## Ru4Pd2Ni2Si5Ge3 in #8
WC results
computed bandgap energy: 0.00 eV

## Y6BiSe5 in #12, neutral vacancy on the Se sublattice (site 1 of 3), 36-atom simulation cell, with respect to the elemental phases
PET-OMat-S (machine-learned potential) results
E_f: 3.73 eV

## BaAg4As2 in P42/mnm
PBEsol results
lowest zone-centre optic mode frequency (negative when imaginary): 52.89 cm-1

## GaAl3As3Sb in #156
MACE-MPA-0 (machine-learned potential) results
lowest zone-centre optic mode frequency (negative when imaginary): 46.88 cm-1

## Al6P5As in #21
PBEsol results
bulk elastic modulus: 84 GPa

## Mn2Fe3Co2 in #12
PBEsol+DMFT results
max. long-lived d moment (PM state): 3.197 μB
largest instantaneous d-electron local moment: 3.458 μB

## Pb5SSe2Te2 in I4mm, (010) surface, 9.3 Å film
HSE06 results
computed minimum vertical band gap: 1.206 eV

## BaNiO2 in Cmcm, Au substituting for Ni, 1 in 8
r²SCAN results
lattice parameter a: 5.756 angstrom
cell parameter along the b axis: 9.279 angstrom
lattice constant c: 4.808 angstrom
mean distance between the dopant and its 4 nearest neighbours: 2.266 angstrom
ΔV_atom/V_atom: 2.355 %

## Ti2Pt3Pd3 in P63/mmc, neutral Pt-on-Pd antisite, 48-atom cell, from the pure elements
r²SCAN results
E_f: -0.27 eV

## Ba4Sr4Ca5 in #87, (101) face, 5.5 Å thick
r²SCAN results
mean NN distance: 3.956 angstrom
film thickness measured between the outermost atomic centers: 4.912 angstrom
minimum interatomic distance: 3.857 angstrom

## GdPdIn in #157, neutral vacancy on the In sublattice, 27-atom simulation cell, with respect to the elemental phases
HSE06 results
remark: doubtful: it includes the strain energy of another functional's geometry
E_f: 2.04 eV

## Ge3Bi2S6 in #160, neutral Bi self-interstitial, 33-atom simulation cell, with respect to the elemental phases
rVV10 results
E_f: 0.71 eV